DFT results

## hcp cobalt
DFT-r2SCAN results
reflectance (450 nm): 72 %
reflectance (550 nm): 67 %
reflectance (633 nm): 63 %
reflectance (650 nm): 63 %

## PSnV$_6$ [Pm$\bar{3}$]
DFT-r2SCAN results
nearest neighbours (V–V): 2.24 Å
nearest neighbours (V–P): 2.64 Å
nearest neighbours (V–Sn): 2.70 Å

## CuSc$_2$Ti [P4/mmm]
DFT-r2SCAN results
states at the Fermi level: 1.01 per eV per atom

## BaMgPt [P4/nmm]
DFT-r2SCAN results
wavelength (dip in reflectance): 460 nm
reflectance (dip in reflectance): 39 %

## BaIn$_4$Pt [Cmcm]
DFT-r2SCAN results
absorption of a small sphere in water (400 to 700 nm): 20 μm²/μm³
absorption of a small sphere in water (700 to 1350 nm): 3.7 μm²/μm³

## LaRhAs [P63/mmc]
DFT-r2SCAN results
interband ε2 (0.5 eV): 30
interband ε2 (0.75 eV): 32
interband ε2 (1 eV): 29
interband ε2 (1.25 eV): 17
interband ε2 (1.5 eV): 12
interband ε2 (2 eV): 11

## Ca$_3$Mg$_2$Pt$_3$ [P6$_3$/mcm]
DFT-r2SCAN results
states at the Fermi level: 0.31 per eV per atom

## GeSe$_5$Y$_6$ [C2/m]
DFT-r2SCAN results
band centre from the Fermi level (filled shells, Se 4p): -5.11 eV

## okayamalite (B$_2$Ca$_2$O$_7$Si)
DFT-r2SCAN results
distance to the next valence band: 0.00 eV

## Y2Ir3AlSi4 [P-4m2]
DFT-r2SCAN results
unscreened plasma energy of free electrons: 4.44 eV
least unscreened plasma energy over polarisations: 2.57 eV
lowest plasmon: 19.03 eV
plasmonic quality −ε1/ε2 at 633 nm: 0.28
sunlight absorbed by an opaque piece: 42 %
daylight through a 10 nm film: 37 %

## BRb$_3$S$_3$ [P2$_1$/c]
DFT-HSE06 results
calculated least direct gap: 3.73 eV
calculated band gap with spin-orbit coupling: 3.70 eV

## Hf2In [I4/mmm]
DFT-r2SCAN results
mean Bader basin volume (Hf): 19.8 Å³
mean Bader basin volume (In): 25.8 Å³

## Se$_7$Sr$_5$ [P$\bar{1}$]
DFT-HSE06 results
calculated least direct gap: 2.60 eV
calculated band gap with spin-orbit coupling: 2.47 eV

## Ni6ZnSb [P-6m2]
DFT-r2SCAN results
formation energy: -0.10 eV/atom

## AcAgCl$_6$Cs$_2$ [Fm$\bar{3}$m]
r2SCAN+rVV10 results
volume: 33.7 Å³/atom

## Ir$_3$Mo$_2$V [Pmmm]
DFT-r2SCAN results
elastic constant (C44): 190 GPa
elastic constant (C55): 85.0 GPa
elastic constant (C66): 209 GPa

## RbTlNpBr6 [P-31c]
r2SCAN+U results
electrons per atom (filled shells, Np 5f): 3.8
band centre from the valence band top (filled shells, Np 5f): -1.10 eV
electrons per atom (filled shells, Br 4p): 5.4
band centre from the valence band top (filled shells, Br 4p): -1.31 eV

## C$_7$H$_7$N$_3$OS [P$\bar{1}$]
r2SCAN+rVV10 results
formation energy: -0.12 eV/atom

## C9H7BN10 [P-1]
r2SCAN+rVV10 results
energy above hull: 383 meV/atom
cohesive energy: 5.06 eV/atom
density: 1.56 g/cm³

## FeRhSi$_2$Sr [I$\bar{4}$m2]
DFT-r2SCAN results
largest spin moment within a sphere: 2.09 μB

## Ca$_2$Cu$_4$GeSb$_3$ [P$\bar{4}$m2]
DFT-r2SCAN results
interband ε2 (0.5 eV): 98
interband ε2 (0.75 eV): 29
interband ε2 (1 eV): 20
interband ε2 (1.25 eV): 13
interband ε2 (1.5 eV): 7.7
interband ε2 (2 eV): 11

## Ag$_2$AlCuSe$_4$ [I$\bar{4}$]
DFT-r2SCAN results
nearest neighbours (Cu–Se): 2.38 Å
nearest neighbours (Al–Se): 2.40 Å
nearest neighbours (Ag–Se): 2.60 Å

## BiGd$_3$O$_{14}$Sn$_4$ [R$\bar{3}$m]
DFT-r2SCAN results
electrons per atom (filled shells, Gd 5d): 1.1
band centre from the valence band top (filled shells, Gd 5d): -2.60 eV
electrons per atom (filled shells, Gd 4f): 7.1
band centre from the valence band top (filled shells, Gd 4f): -2.61 eV
electrons per atom (filled shells, Bi 6s): 1.9
band centre from the valence band top (filled shells, Bi 6s): -7.82 eV

## Zr3Au4Zn4 [Immm]
DFT-r2SCAN results
unscreened plasma energy of free electrons: 4.63 eV
least unscreened plasma energy over polarisations: 2.15 eV
lowest plasmon: 13.08 eV
plasmonic quality −ε1/ε2 at 633 nm: 0.26
sunlight absorbed by an opaque piece: 37 %
daylight through a 10 nm film: 23 %

## C$_{15}$H$_{13}$BrO$_3$S [P2$_1$]
r2SCAN+rVV10 results
electron mass (along a): 2.3 m_e
electron mass (along b): 11 m_e

## LaNiPN [P4/nmm]
DFT-r2SCAN results
states at the Fermi level: 0.34 per eV per atom

## Li$_3$RaSb$_2$ [C2/m]
DFT-HSE06 results
calculated least direct gap: 0.95 eV
calculated band gap with spin-orbit coupling: 0.37 eV
calculated least direct gap with spin-orbit coupling: 0.88 eV

## K2PmInCl6 [R3]
r2SCAN+rVV10 results
remark: 4f levels left out
energy above hull: 87 meV/atom
density: 2.77 g/cm³

## Be$_2$Br$_8$RbY [R$\bar{3}$]
r2SCAN+rVV10 shifted to the HSE06 gap results
refractive index at 589 nm (across c): 1.88
refractive index at 589 nm (along c): 1.89

## CaGa2Se4 [Fddd]
DFT-r2SCAN results
mean Bader charge (Ca): 1.56 e
mean Bader charge (Ga): 1.09 e
mean Bader charge (Se): -0.93 e

## CsCl-type NdTl
DFT-r2SCAN results
interband ε2 (0.5 eV): 23
interband ε2 (0.75 eV): 36
interband ε2 (1 eV): 48
interband ε2 (1.25 eV): 46
interband ε2 (1.5 eV): 35
interband ε2 (2 eV): 25

## MgCo4P12O36 [P1]
DFT-HSE06 results
calculated least direct gap: 0.07 eV